Task: estimate the hybrid DFT (HSE06) result for a Sb dopant on a P site (Sb$_{\mathrm{P}}$) in ordered InAs$_{0.25}$P$_{0.75}$ (P$\bar{4}$3m) (an ordered alloy).
Answer: only thermodynamically stable charge state 0.00 e